When a single CuInP2S6-type layer of CuBiP2Se6 (relaxed from a polar start, dipole pointing up) is calculated with r2SCAN+rVV10 (remark: this method missed its lab check; another form is lower than the polar one), the Δz of the mobile cation above the central plane is 1.276 Å.